First-principles data

| Compound | Symmetry | Case | Functional | Remark | Result |
|---|---|---|---|---|---|
| TiMo₃Se₆Te₂ | Imm2 | As-for-Se substitution (next to 3 Mo), site fraction 1/12 | rVV10 | - | substitution energy E_sub 1.30 eV |
| MnFe₄B₂P | Fmmm | Te-for-P substitution, site fraction 1/4 | DFT-PBEsol | - | density of states N(E) averaged over approximately EF ± 0.4 eV 0.882 states/eV per atom; near-EF spin polarization -21.54 %; total spin magnetic moment of the cell 30.49 μ_B; largest on-site spin moment 1.965 μ_B |
| Cs₂KHSe₂O₈ | C2/m | - | DFT-HSE06 | - | ΔHf -1.29 eV per atom |
| NiCuZnAl | F-43m | (110) surface, 4.1 Å film | DFT-r2SCAN | - | density of states N(E) averaged over approximately EF ± 0.2 eV 0.556 states/eV per atom |
| HfRhSn | P-62c | neutral Rh vacancy (9-fold site), 36-atom cell | DFT-r2SCAN | - | average outward displacement of the defect's nearest neighbors -0.038 Å; greatest distance moved by any host atom 0.123 Å |
| Zr₃C₂S | P6₃/mmc | neutral S-on-C antisite, 48-atom supercell, referenced to the pure elements | DFT-HSE06 | doubtful: it includes the strain energy of another functional's geometry | formation energy E_f 0.00 eV |
| CrMn2Co | P4/mmm | (110) surface, 4.0 Å film | optPBE-vdW | doubtful: it includes the strain energy of another functional's geometry | γ_surf 2.46 J m⁻² |
| Cr₂PdTe₆ | - | neutral Te-site vacancy in a sheet, 36 atoms per supercell | DFT-PBEsol | doubtful: the moment doesn't fit the electron count, so bands are partly filled on this k-mesh | total spin magnetic moment of the cell 19.74 μ_B; largest on-site spin moment 2.768 μ_B |
| Nb₂W₂Mo₃(0 0 1) surface | C2/m | film thickness 14.1 Å | DFT-PBEsol | - | density of states N(E) averaged over approximately EF ± 0.2 eV 0.710 states/eV per atom |
| chalcopyrite ZnSiP2 | I-42d | Mg substituting for Zn, 1 in 8 | DFT-r2SCAN | - | lattice parameter a 5.409 Å; c 10.45 Å; average distance from the impurity site to the 4 nearest atoms 2.464 Å; per-atom volume change ΔV/V0 1.291 % |
| TaW3Se8 | Pmm2 | neutral Ta-on-W antisite (site 3 of 3), 24-atom cell, from the pure elements | DFT (LDA) | doubtful: it includes the strain energy of another functional's geometry | formation energy E_f -0.86 eV |
| Mn₂Fe₃Pd₃Ni₂ | P4mm | Pt-for-Ni substitution (next to 4 Fe, 4 Mn and 4 Ni), 12.5% Pt-doped | DFT-PBEsol | not the ground state | lattice parameter a 2.694 Å; c 17.65 Å; average distance from the impurity site to the 12 nearest atoms 2.619 Å; per-atom volume change ΔV/V0 1.125 % |
| CaMg₂Cu₂ | C2/m | neutral Mg-on-Cu antisite, 45-atom supercell, referenced to the pure elements | DFT (LDA) | doubtful: it includes the strain energy of another functional's geometry | formation energy E_f 0.51 eV |
| Mg₃CdTe₄ | P4̄m2 | I-for-Te substitution (next to 2 Cd and 2 Mg), site fraction 1/16 | DFT-HSE06 | doubtful: it includes the strain energy of another functional's geometry | substitution energy E_sub 1.61 eV |
| CaYAuSn(1 1 0) surface | F4̄3m | film thickness 10.3 Å | DFT-PBEsol | - | γ_surf 0.78 J m⁻² |
| CdZn₄S₂Se₃(1 0 0) surface | Imm2 | film thickness 5.9 Å | DFT-HSE06 | - | mean nearest-neighbour distance 2.378 Å; geometric slab thickness excluding atomic radii 4.540 Å; separation of the closest pair of atoms 2.301 Å |